Calculated properties

| Formula | Symmetry | Functional | Static dielectric constant |
|---|---|---|---|
| SrZn(CO₃)₂ | P4̄n2 | r2SCAN meta-GGA | 6.1 |